With PBEsol + defect scattering theory, we obtain for an Al interstitial in Al$_{5}$Mo in R-3c (remark: not checked against measurements; a host atom left its site as it relaxed; may depend on the cell's size; another form has nearly the same energy; may not be converged with the cell's size) a direction-averaged residual resistivity per atomic percent in the dilute limit of 21.3 μΩ cm per at.%.